Simulation summary

According to ωB97M-V/SMD//B3LYP-D4, Ge-N scission by H$_3$PO$_4$ at an oxidized Ge nitride surface (aqueous, cluster model GeF$_3$-NH$_2$) (3 extra explicit H2O, [etchant] = 1 M, associative pathway) (remark: this method missed its lab check) has an electronic energy of the post-reactive complex measured from the reactants at infinite separation of -152.5 kJ mol⁻¹.
According to ωB97M-V/SMD//B3LYP-D4, the reaction of H$_3$PO$_4$ with Si(OSiH$_3$)(OH)$_2$–OSiH$_3$ (model compound for SiO$_2$) that cleaves the Si–O linkage in aqueous solution (associative path, 1 extra explicit water, 1 M etchant) (remark: this method missed its lab check) has an electronic energy of the post-reactive complex measured from the reactants at infinite separation of -41.7 kJ mol⁻¹.
According to ωB97M-V/SMD//B3LYP-D4, aqueous-phase Si–Ge bond scission by HF + H$_3$O⁺ in the SiGe model cluster SiH(OH)$_2$-GeH$_3$ (associative reaction path, 1 M etchant as a preformed complex, 3 added explicit waters) (remark: this method missed its lab check) has an electronic energy of the post-reactive complex measured from the reactants at infinite separation of -161.7 kJ mol⁻¹.
According to ωB97M-V/SMD//B3LYP-D4, F⁻-induced Si–Si bond scission in the silicon model cluster Si(SiH$_3$)F$_2$–SiH$_3$ in water (2 extra explicit H2O, [etchant] = 1 M, associative pathway) (remark: this method missed its lab check) has an electronic energy of the post-reactive complex measured from the reactants at infinite separation of -200.7 kJ mol⁻¹.